With r2SCAN+rVV10, we obtain for Cs4RbKBi2 in P-6m2 an ab-plane hole mass of 1.8 m_e and a mh* (∥ c) of 2.8 m_e.
Calculations on antiperovskite Co3SnC with r²SCAN yield a mean atomic volume of 11 A^3/atom.
Calculations on Mn3CrO8 in R-3m, No. 166 with r2SCAN+U+rVV10 yield a magnetic polarization J of 1.02 T.
With r²SCAN, we obtain for BaBeUN3 in P2_1/m, No. 11 a hole effective mass at 3° from the normal to the ab plane of 23 m_e and a hole band mass in a direction inclined at 3° to [100] of 36 m_e.
Calculations on La2NiIrZn4 in Amm2, No. 38 with r²SCAN yield a La 5d PDOS at EF (states/eV/La atom) of 0.67, a La 4f PDOS at EF (states/eV/La atom) of 0.10, a Ni 3d PDOS at EF (states/eV/Ni atom) of 0.33, an Ir 5d PDOS at EF (states/eV/Ir atom) of 0.34 and a Zn 3d PDOS at EF (states/eV/Zn atom) of 0.009.
With r2SCAN+U, we obtain for PbZnCo2F8 in P2/m, No. 10 a mean atomic volume of 13 A^3/atom.
With r²SCAN, we obtain for AgZr2(PO4)3 in R-3c a calculated band gap of 4.4 eV.
Calculations on EuMg2H6 in P4/mmm, No. 123 with r²SCAN yield a bulk modulus K of 45 GPa.
Calculations on PbYbF5 in C2/c with r2SCAN shifted to the HSE06 gap yield an index of refraction at 589 nm for light polarized 42° from the c-axis of 1.61, a refractive index for 589 nm light polarised at an angle of 46° to the a-axis of 1.63 and a real part of the refractive index for E ∥ b at 589 nm of 1.63.
Calculations on Cu2GaAlS4 in I-4 with GW (G0W0 from r2SCAN) yield a quasiparticle weight at the valence band maximum of 0.72 and a spectral weight of the quasiparticle peak at the CBM of 0.79.
With r²SCAN, we obtain for TiIrZnGa in F-43m a mean Bader basin volume V_Bader of Ti of 9.6 Å³, a mean Bader basin volume V_Bader of Ir of 22.5 Å³, a mean Bader basin volume V_Bader of Zn of 12.5 Å³ and a mean Bader basin volume V_Bader of Ga of 12.8 Å³.
With r²SCAN, we obtain for Sr6Au5P in Immm, No. 71 an average net Bader charge per Sr atom of 1.38 e, an average net Bader charge per Au atom of -1.28 e and an average net Bader charge per P atom of -1.83 e.
With r²SCAN, we obtain for KAg2SbS3 in P-1, No. 2 an average net Bader charge per K atom of 0.84 e, an average net Bader charge per Ag atom of 0.36 e, an average net Bader charge per Sb atom of 1.15 e and an average net Bader charge per S atom of -0.91 e.
Calculations on Cs2Cd3ScF12 in R-3m, No. 166 with r²SCAN yield a N(EF) of 0.12 per eV per atom.
Calculations on GdCuS2 in P2_1/c, No. 14 with r²SCAN yield a me* of 0.74 m_e.
With r²SCAN, we obtain for LaAu3In4 in P4/mmm, No. 123 a hyperbolic bandwidth of 0.00 eV and an average interband ε₂ between 800 and 2500 nm of 30.